Calculated properties

Compound  Symmetry  System  Functional  Remark  Result
CuIrRhSi  F-43m, No. 216  Pd_{Cu} center, 1-in-8 replacement  HSEsol  -  density of states within about 0.4 eV of the Fermi level 0.284 states/eV per atom
BaAuIn2Si  I4mm  -  DFT-HSE06  -  density of states within about 0.2 eV of the Fermi level 0.268 states/eV per atom
RbKH2I4  I422  -  GW (G₀W₀@PBE)  -  calculated band gap 5.56 eV
CrV  Imma, No. 74  (110) surface plane, 5.8 Å thick  DFT-r2SCAN  -  mean distance to the nearest neighbour 2.361 Å; distance between the film's outermost nuclei 4.487 Å; shortest distance between two atoms 2.329 Å
O12Sr3Ta4  Im-3, No. 204  V_{Sr} (q = 0) center, 38-site supercell, all Δμ = 0 relative to the elemental phases  DFT-HSE06  doubtful: it includes the strain energy of another functional's geometry  formation energy 1.78 eV
Al4Ir3Pt  P4/mmm, No. 123  Al_{Pt} (q = 0) center, 32 atoms per supercell  DFT-PBEsol  -  density of states within about 0.4 eV of the Fermi level 0.237 states/eV per atom
N2Ti5V3  I4/mmm, No. 139  -  DFT-HSE06  -  formation energy -0.74 eV per atom
CoSiTi  P4/nmm, No. 129  Co_{Si} (q = 0) center, 24 atoms per supercell  mBEEF  -  density of states within about 0.4 eV of the Fermi level 0.714 states/eV per atom
BiC2GeHf4  P-6m2, No. 187  -  DFT-HSE06  -  density of states within about 0.4 eV of the Fermi level 0.345 states/eV per atom
Cu2HgSiS4  Pmn21  Sb substituting for Hg, 1 in 4  sX-LDA  -  calculated widest gap near the Fermi level 0.823 eV; calculated gap between filled and empty levels 0.607 eV; net spin moment of the cell 1 μB; largest spin moment on one atom 0.547 μB
chalcopyrite copper aluminum diselenide  -  As_{Cu} center, 1-in-10 replacement  DFT (LDA)  doubtful: it includes the strain energy of another functional's geometry  substitution energy 2.40 eV
Pt2Si3Ta  Pmc21, No. 26  -  DFT-HSE06  -  calculated band gap 0.00 eV